Crystal; Case; Functional; Remark; Result
the reaction CH3OH* → CH3O* + H* on Rh(111); -; rev-vdW-DF2; this method missed its lab check; "forward barrier Ea,fwd, referenced to the adsorbed reactant 0.81 eV; ETS relative to the gas-phase reactant 0.15 eV"
aqueous cleavage of the Zn-O bond of Zn(OH)(H2O)2-OIn(OH)2(H2O) (a cluster model of an oxide of In, Ga, Zn or Sn, such as IGZO or ITO) by H2O2 (keeping its O-O bond); 3 additional explicit H₂O, etchant at 1 mol L⁻¹, path starting with binding of the new group at the metal center; PBE0-D3(BJ)/SMD//B3LYP-D4; "this method missed its lab check; the change with temperature is unreliable; the metal has fewer neighbors than in many solids, so may react far more easily than its film; the metal may hold too few waters; ωB97M-V's barriers on metals are below measured ones; forms with a further bridge, which can be much lower, were left out"; per-bond log10 TST rate (rate in s⁻¹) for 1 M etchant at T = 80 °C 7.0